Calculated properties

We ran DFT-PBEsol on ordered Ge0.25Si0.75 (Cm) (ε_biax = -3% in the (001) plane, all other strains zero) (remark: doubtful) and found that its strain energy E_s is 28.15 meV per atom.
When Na2CaOF2 (P4/mmm) (-0.5% (001) biaxial strain) is calculated with DFT-PBE, the computed band gap E_g is 2.21 eV.
We ran PET-OMat-S (machine-learned potential) on IrAl3 (R-3m) and found that its atomic volume is 15.5 Å3/atom.
When TaTiRu2Co2 (Imm2) (-1.5% (010) biaxial strain) is calculated with DFT-r2SCAN, the atomic volume is 13.5 Å3/atom.
When a two-dimensional crystal of Bi2SeTe2 (uniaxially strained in-plane by -2%, normal to a shortest lattice vector) is calculated with DFT-PBEsol, the computed band gap E_g is 0.95 eV.
When SrAl2B2O7 (R32) (in the BaAl2B2O7 lattice) is calculated with PBE0@PBE, the computed smallest direct gap is 6.985 eV.
When a two-dimensional crystal of NbS2 (in-plane ε_xx = ε_yy = +1.5%) is calculated with DFT-r2SCAN, the density of states within about 0.2 eV of the Fermi energy is 0.604 states/eV per atom.
We ran DFT-PBEsol on TaCu (R-3m) (+2.25% biaxial strain in the (0001) plane, other dimensions held) (remark: doubtful) and found that its strain energy E_s is 18.66 meV per atom.
We ran DFT-PBE on Sc6InN7 (R-3m) (+2.25% uniaxial strain along [11-20]) (remark: doubtful: the gap is so narrow that the bands may be inverted) and found that its harmonic mean of the directional hole effective masses is 0.399 m_e.
We ran DFT-r2SCAN on InSn2NbO6 (P4/mmm) (remark: doubtful) and found that its electron band mass is 0.46 m_e.
We ran MACE-MPA-0 (machine-learned potential) on ZrSiS (P4/nmm) and found that its elastic stiffness c44 is 109.3 GPa, its isotropic Poisson ratio (VRH) is 0.196, its polycrystalline longitudinal elastic wave velocity v_l is 7.641 km/s, its shear sound speed (polycrystalline) is 4.698 km/s and its elastic Debye temperature θ_D is 602.5 K.
When ordered W0.75Mo0.25O3 (Pmmm) is calculated with DFT-PBE, the computed smallest direct gap is 0.386 eV.
We ran DFT (LDA) on La3Mg (Pm-3m) and found that its isotropic Poisson ratio (VRH) is 0.268, its polycrystalline longitudinal elastic wave velocity v_l is 3.267 km/s, its shear sound speed (polycrystalline) is 1.840 km/s and its elastic Debye temperature θ_D is 192.2 K.
We ran GLLB-SC on a sheet of GeBiSbTe4 and found that its computed smallest direct gap is 0.978 eV.
When Fe3CoPtNi (P4mm) (-0.5% (001) biaxial strain) is calculated with DFT-PBEsol, the a-axis length is 2.628 Å, the c is 10.20 Å, the density is 11.33 g cm⁻³, the mean nearest-neighbour distance is 2.472 Å, the shortest Ni–X distance (X in the first shell) is 2.469 Å and the first-shell Ni bond distance (max.) is 2.628 Å.
We ran MACE-MPA-0 (machine-learned potential) on FeGeSiO6 (P2) and found that its atomic volume is 17.2 Å3/atom.
When Ni2Ga4O9 (Pbam) is calculated with DFT-r2SCAN, the magnetic moment per atom is 0.25 μB per atom.
We ran DFT-PBEsol on ordered TiPtGe0.6Si0.4 (R3m) (ε_biax = +2.4% in the (0001) plane, all other strains zero) and found that its electron band mass is 0.57 m_e.
When In2AlAs2Sb (I-4m2) is calculated with DFT-PBE, the formation enthalpy is -0.23 eV/atom.
When ordered Ge0.75Si0.25O2 (R-3) is calculated with DFT-PBEsol, the atomic volume is 8.3 Å3/atom.
We ran DFT-PBE on ordered Ta0.5Nb0.5P (Imm2) and found that its atomic volume is 16.0 Å3/atom.
When AgCuAl (Imm2) (6 GPa) is calculated with DFT-PBEsol, the a-axis length is 2.981 Å, the cell length b is 3.191 Å, the c is 8.547 Å, the density is 8.103 g cm⁻³, the mean nearest-neighbour distance is 2.558 Å and the shortest Ag–X distance (X in the first shell) is 2.658 Å.
We ran PET-OMat-S (machine-learned potential) on Zn2FeSi (Fm-3m) (12 GPa) and found that its atomic volume is 12.1 Å3/atom.
We ran DFT-PBEsol on LiPb2ReO6 (Fm-3m) and found that its atomic volume is 12.3 Å3/atom.